Simulation summary

Crystal	Case	Method	Remark	Result
TiF4 adsorbed on bare Rh(111)	coverage 1.01 per nm², intact	vdW-DF2	the same calculation in r2SCAN+rVV10 missed its lab check	E_slab+ads − E_slab − E_ads,free -0.18 eV
atomic O adsorbed on fluorinated bixbyite Y2O3(111), with 9.3 F per nm²	coverage 0.52 per nm²	RPBE-D3//r²SCAN+rVV10	not checked against measurements; one of several forms of this termination	E_slab+ads − E_slab − E_ads,free -2.23 eV; adsorption energy E_ads, with ½ E(O2) as the adsorbate reference 0.67 eV
AlMe3 adsorbed on α-cristobalite SiO2(101) with 4.9 OCH3 per nm²	coverage 0.61 per nm², intact	HSE06-D3//r²SCAN+rVV10	not checked against measurements; counts from the monomer, though the vapour can be largely dimers; at best metastable, as a reacted form is lower in r2SCAN+rVV10	E_slab+ads − E_slab − E_ads,free -0.99 eV
WCl5 adsorbed on hydroxylated monoclinic HfO2(-111), with 2.3 terminal OH, 2.3 bridging OH and 2.3 H2O per nm²	coverage 0.76 per nm², intact	RPBE-D3//r²SCAN+rVV10	not checked against measurements; a bond of the surface opens	E_slab+ads − E_slab − E_ads,free -2.71 eV